Computed values

At the MACE-MPA-0 (machine-learned potential) level, ordered Mg$_{0.8}$Cd$_{0.2}$O (R-3m) shows a formation energy per atom of -2.5 eV atom⁻¹.

At the PET-MAD-S 1.6 (machine-learned potential) level, ordered InAs$_{0.5}$Sb$_{0.5}$ (R3m) shows a formation energy per atom of -0.3 eV atom⁻¹.

According to MACE-MPA-0 (machine-learned potential), SiTa (Cmmm) has a formation energy per atom of -0.2 eV atom⁻¹.

At the AM05 level, Ge$_2$InNbO$_6$ (Amm2) (remark: doubtful: it includes the strain energy of another functional's geometry) shows a formation energy per atom of -1.8 eV atom⁻¹.